Calculated properties

r2SCAN+rVV10 gives barium zinc zirconium selenide (Ba2ZnZrSe5) (#36) a Zn-site V_zz of 6.96 ×10²¹ V/m², an EFG asymmetry parameter η at the Zn site of 0.38, an absolute value of the nuclear quadrupole coupling constant of zinc of 20.5 MHz, a max. NQR freq. (Zn) of 6.00 MHz, a Zr-site V_zz of -6.35 ×10²¹ V/m² and an EFG asymmetry parameter η at the Zr site of 0.35. r²SCAN gives PdAs2O6 (#53) an As-site V_zz of -13.6 ×10²¹ V/m², an EFG asymmetry parameter η at the As site of 0.81, an absolute value of the nuclear quadrupole coupling constant of arsenic of 102 MHz and a max. NQR freq. (As) of 56.3 MHz. r²SCAN predicts that yttrium iron silver carbide (Y2FeAgC) (#123) has a C-site V_zz of -2.06 ×10²¹ V/m² and an EFG asymmetry parameter η at the C site of 0.00. r²SCAN gives Zr3Rh intermetallic (#123) a Rh-site V_zz of -2.81 ×10²¹ V/m² and an EFG asymmetry parameter η at the Rh site of 0.00. r²SCAN gives BaLaAu2 intermetallic (#123) a Ba-site V_zz of -6.81 ×10²¹ V/m², an EFG asymmetry parameter η at the Ba site of 0.00, an absolute value of the nuclear quadrupole coupling constant of barium of 38.8 MHz, a max. NQR freq. (Ba) of 19.4 MHz, a La-site V_zz of 5.96 ×10²¹ V/m² and an EFG asymmetry parameter η at the La site of 0.00. r²SCAN gives strontium uranium sulfide (SrU2S5) (#14) a Sr-site V_zz of 3.85 ×10²¹ V/m², an EFG asymmetry parameter η at the Sr site of 0.36, an absolute value of the nuclear quadrupole coupling constant of strontium of 28.4 MHz and a max. NQR freq. (Sr) of 4.68 MHz. r²SCAN predicts that Ag2Au5Zn4 intermetallic (#2) has an Ag-site V_zz of 3.64 ×10²¹ V/m² and an EFG asymmetry parameter η at the Ag site of 0.64. r²SCAN gives Mo3Fe3C (Fd-3m) a Mo-site V_zz of -6.54 ×10²¹ V/m², an EFG asymmetry parameter η at the Mo site of 0.70, an absolute value of the nuclear quadrupole coupling constant of molybdenum of 3.48 MHz, a max. NQR freq. (Mo) of 0.968 MHz and a C-site V_zz of -0.03 ×10²¹ V/m². r²SCAN gives CrRh2Pd (P4/mmm) a Pd-site V_zz of 0.76 ×10²¹ V/m², an EFG asymmetry parameter η at the Pd site of 0.00, an absolute value of the nuclear quadrupole coupling constant of palladium of 12.2 MHz and a max. NQR freq. (Pd) of 3.65 MHz. r²SCAN predicts that TiAuZn4 intermetallic (#191) has a Ti-site V_zz of -3.84 ×10²¹ V/m², an EFG asymmetry parameter η at the Ti site of 0.18, an absolute value of the nuclear quadrupole coupling constant of titanium of 22.9 MHz, a max. NQR freq. (Ti) of 4.89 MHz, a Zn-site V_zz of 4.87 ×10²¹ V/m² and an EFG asymmetry parameter η at the Zn site of 0.05. r²SCAN predicts that Na3Cd2AuO6 (C2/m) has a Cd-site V_zz of 7.76 ×10²¹ V/m² and an EFG asymmetry parameter η at the Cd site of 0.26. r2SCAN+U+rVV10 predicts that cesium iron bromide (Cs3Fe2Br9) (#194) has a Fe-site V_zz of 1.71 ×10²¹ V/m² and an EFG asymmetry parameter η at the Fe site of 0.02. r2SCAN+U predicts that sodium strontium neptunium oxide (Na2Sr2NpO6) (#12) has a Na-site V_zz of -1.67 ×10²¹ V/m², an EFG asymmetry parameter η at the Na site of 0.35, an absolute value of the nuclear quadrupole coupling constant of sodium of 4.19 MHz, a max. NQR freq. (Na) of 2.14 MHz, a Sr-site V_zz of 7.54 ×10²¹ V/m² and an EFG asymmetry parameter η at the Sr site of 0.26. r²SCAN predicts that Na3CrV2Se6 (C2/m) has a Cr-site V_zz of 0.85 ×10²¹ V/m², an EFG asymmetry parameter η at the Cr site of 0.50, an absolute value of the nuclear quadrupole coupling constant of chromium of 3.08 MHz, a max. NQR freq. (Cr) of 1.61 MHz, a V-site V_zz of -5.54 ×10²¹ V/m² and an EFG asymmetry parameter η at the V site of 0.90. r²SCAN predicts that Zr4CuO2 (Cmcm) has a Cu-site V_zz of 3.02 ×10²¹ V/m², an EFG asymmetry parameter η at the Cu site of 0.39, an absolute value of the nuclear quadrupole coupling constant of copper of 16.0 MHz, a max. NQR freq. (Cu) of 8.22 MHz, an O-site V_zz of 1.62 ×10²¹ V/m² and an EFG asymmetry parameter η at the O site of 0.63. r²SCAN predicts that Y2AlSn2 (P4/mbm) has an Y-site V_zz of 3.77 ×10²¹ V/m², an EFG asymmetry parameter η at the Y site of 0.75, an Al-site V_zz of -0.93 ×10²¹ V/m², an EFG asymmetry parameter η at the Al site of 0.00, an absolute value of the nuclear quadrupole coupling constant of aluminum of 3.30 MHz and a max. NQR freq. (Al) of 0.990 MHz.